First-principles data

In the lab, Na3VO4 (cubic) shows a density of 2.722 g/cm³. With r2SCAN, we obtain for Na3VO4 (I-43m) a crystallographic density D_x of 3.05 g/cc and a cohesion energy of 4.67 eV/atom.
Calculations on barium cadmium silicide (BaCdSi) (P63/mmc, hexagonal) with r2SCAN yield a crystallographic density D_x of 5.15 g/cc, an energy relative to the most stable decomposition products of -6 meV/atom, a cohesion energy of 3.03 eV/atom and an electronic density of states at the Fermi level N(E_F) of 0.12 per eV per atom.
With r²SCAN+rVV10, we obtain for Sr2GeN2 (Cmce, orthorhombic) a crystallographic density D_x of 4.94 g/cc, an energy relative to the most stable decomposition products of 8 meV/atom, a cohesion energy of 4.38 eV/atom and an electronic density of states at the Fermi level N(E_F) of 0.05 per eV per atom.
With r2SCAN, we obtain for RbFeO(SO4) (P21, monoclinic) a crystallographic density D_x of 3.06 g/cc, an energy relative to the most stable decomposition products of 39 meV/atom and a cohesion energy of 4.58 eV/atom.
With r²SCAN+rVV10, we obtain for CrMoBr6 (P42/m) a crystallographic density D_x of 4.48 g/cc, an energy relative to the most stable decomposition products of 41 meV/atom and a cohesion energy of 3.21 eV/atom.
With PBE, we obtain for Zr5Cd3 intermetallic (P63/mcm, hexagonal) a crystallographic density D_x of 7.36 g/cc, an energy relative to the most stable decomposition products of 121 meV/atom, a cohesion energy of 4.15 eV/atom and an electronic density of states at the Fermi level N(E_F) of 1.09 per eV per atom.
Calculations on FeWCl6 (Cm) with r²SCAN+U+rVV10 yield a crystallographic density D_x of 3.82 g/cc.
With r²SCAN+U, we obtain for silver molybdenum fluoride (AgMoF8) (P4/n, tetragonal) a crystallographic density D_x of 4.50 g/cc and an energy relative to the most stable decomposition products of 113 meV/atom.
As measured, KVO3 (Pbcm) has a density of 2.9 g/cm³ (orthorhombic, directly measured). Calculations on potassium vanadium oxide (KVO3) (Pbcm, orthorhombic) with r2SCAN yield a crystallographic density D_x of 2.93 g/cc, an energy relative to the most stable decomposition products of -19 meV/atom and a cohesion energy of 5.35 eV/atom.
With r2SCAN, we obtain for Y2Zn3Bi4 intermetallic (P63/mmc, hexagonal) a crystallographic density D_x of 7.67 g/cc, an energy relative to the most stable decomposition products of 126 meV/atom, a cohesion energy of 2.81 eV/atom and an electronic density of states at the Fermi level N(E_F) of 0.12 per eV per atom.
With r2SCAN, we obtain for potassium lanthanum palladium oxide (KLaPdO3) (C2/m, monoclinic) a crystallographic density D_x of 5.74 g/cc, an energy relative to the most stable decomposition products of -15 meV/atom and a cohesion energy of 5.08 eV/atom.
Calculations on double perovskite BaLaMn2O6 with r2SCAN yield a crystallographic density D_x of 6.74 g/cc, an energy relative to the most stable decomposition products of 3 meV/atom, a cohesion energy of 5.76 eV/atom and an electronic density of states at the Fermi level N(E_F) of 0.10 per eV per atom.
Measurements on SmFeO3 (orthorhombic, Pnma) find a density of 7.26 g/cm³. With HSE06, we obtain for SmFeO3 (R3c) a crystallographic density D_x of 7.21 g/cc.
Calculations on ScIBr (P-1, triclinic) with r²SCAN+rVV10 yield a crystallographic density D_x of 4.61 g/cc, an energy relative to the most stable decomposition products of 6 meV/atom and a cohesion energy of 3.92 eV/atom.
With r2SCAN, we obtain for KNaNi2F6 (Cmcm) a crystallographic density D_x of 4.01 g/cc, an energy relative to the most stable decomposition products of 21 meV/atom and a cohesion energy of 4.24 eV/atom.
Calculations on tetragonal LaVO4 (I41/amd, tetragonal) with r²SCAN+U yield a crystallographic density D_x of 4.62 g/cc and an energy relative to the most stable decomposition products of -170 meV/atom.
Calculations on Ca4Pd2Pt3Au3 intermetallic (C2/m, monoclinic) with r2SCAN yield a crystallographic density D_x of 10.98 g/cc, an energy relative to the most stable decomposition products of 14 meV/atom, a cohesion energy of 4.50 eV/atom and an electronic density of states at the Fermi level N(E_F) of 0.37 per eV per atom.
Calculations on Ti3O3(BO3) (P63/m, hexagonal) with PBE yield a crystallographic density D_x of 3.81 g/cc, an energy relative to the most stable decomposition products of 113 meV/atom, a cohesion energy of 6.78 eV/atom and an electronic density of states at the Fermi level N(E_F) of 0.48 per eV per atom.
Experimentally, Ni2SiO4 (Fd-3m) has a density of 5.35 g/cm³ (spinel, 298 K, X-ray). With PBE, we obtain for Ni2SiO4 (Fd-3m) a crystallographic density D_x of 5.19 g/cc, an energy relative to the most stable decomposition products of 173 meV/atom and a cohesion energy of 5.29 eV/atom.
With PBE, we obtain for cobalt hafnium titanium oxide (CoHfTiO5) (Cmc21, orthorhombic) a crystallographic density D_x of 6.03 g/cc and a cohesion energy of 6.61 eV/atom.
In the lab, SnBr2 (Pnma) shows a density of 4.92 g/cm³. With rVV10, we obtain for tin bromide (SnBr2) (Pmn21, orthorhombic) a crystallographic density D_x of 4.60 g/cc.
Calculations on HfOs2 (P63/mmc) with r2SCAN yield a crystallographic density D_x of 18.74 g/cc, an energy relative to the most stable decomposition products of 87 meV/atom, a cohesion energy of 7.96 eV/atom and an electronic density of states at the Fermi level N(E_F) of 0.85 per eV per atom.
Calculations on thorium hafnium bromide (ThHfBr8) (C2, monoclinic) with r²SCAN+rVV10 yield a crystallographic density D_x of 5.35 g/cc and a cohesion energy of 4.20 eV/atom.
Calculations on ZnSe2·5H2O (P21, monoclinic) with r²SCAN+rVV10 yield a crystallographic density D_x of 2.99 g/cc, an energy relative to the most stable decomposition products of 53 meV/atom and a cohesion energy of 3.41 eV/atom.